Calculated properties

r2SCAN meta-GGA predicts that wurtzite GaN alloyed with Zn and Zr at 16.7% and 16.7% of the cation sites, respectively (stress-free, one quasi-random Ga32Zn8Zr8N48 cell) (remark: not checked against measurements) has a lattice constant a of 3.274 Å and a lattice constant c of 5.228 Å.